First-principles data

Calculations on MoSn₄S₁₀ (C2/m, #12) with r²SCAN+rVV10 yield a mean spacing of the layers of 5.820 Å.
With HSE06+D3, we obtain for GeSbSe (C2/m, #12) a mean spacing of the layers of 5.840 Å.
Calculations on Hf₅S₇Se₃ (Cm, #8) with r²SCAN+D3(BJ) yield a mean spacing of the layers of 6.004 Å.
Calculations on Sb₆Se₂Te₇ (Cm, #8) with HSE06+D3 yield a mean spacing of the layers of 10.16 Å.
With r²SCAN+D3(BJ), we obtain for ZrTiSe₄ (C2/m, #12) a mean spacing of the layers of 6.102 Å.
With r²SCAN+rVV10, we obtain for Pb4O2SBr2 (C2/m) a mean spacing of the layers of 7.207 Å.
Calculations on TiCo₂Se₃ (P2₁/m, #11) with r²SCAN+rVV10 yield a mean spacing of the layers of 6.288 Å.
With r²SCAN+D3(BJ), we obtain for ZrSnSe₄ (P2/m, #10) a mean spacing of the layers of 6.166 Å.
Calculations on SnZrBr₆ (C2/m, #12) with HSE06+D3 yield a mean spacing of the layers of 5.983 Å.
Calculations on ZrSeTe (P2₁/m, #11) with r²SCAN+D3(BJ) yield a mean spacing of the layers of 6.587 Å.
With HSE06+D3, we obtain for SnTeS4 (P2/m) a mean spacing of the layers of 6.080 Å.
With r²SCAN+D3(BJ), we obtain for Sn₂PtS₆ (C2/m, #12) a mean spacing of the layers of 5.738 Å.
With r²SCAN+D3(BJ), we obtain for AsP₃ (Cm, #8) a mean spacing of the layers of 4.579 Å.
Calculations on alpha-ZrI2 (P21/m) with HSE06+D3 yield a mean spacing of the layers of 7.641 Å.
Calculations on Pt3TiTeSe7 (Cm) with r²SCAN+D3(BJ) yield a mean spacing of the layers of 5.823 Å.
With r²SCAN+rVV10, we obtain for SrPb2O2Cl2 (C2/m) a mean spacing of the layers of 6.393 Å.